DFT results

Crystal	System	Functional	Remark	Result
CoCl2(10-14)	reaction Co(HCOO)* + Cl* → Co vacancy + CoCl(HCOO)(g) at a top Co atom (originally bonded to 5 Cl), 1.49 nm² cell	rev-vdW-DF2//r²SCAN+rVV10	not checked against measurements	desorption energy of the etch product 2.23 eV
3C-silicon carbide	barium-on-carbon substitution, net charge +4 per defect, number density 1 x 10^20/cm^3, scattering by free charge carriers excluded	r²SCAN + T-matrix and Boltzmann transport	this method missed its lab check on dopants that give free carriers; the defect's scattering is probably a little low	reduction of the lattice thermal conductivity at 300 K 70 %; added thermal resistivity at 300 K 4.6 m K/kW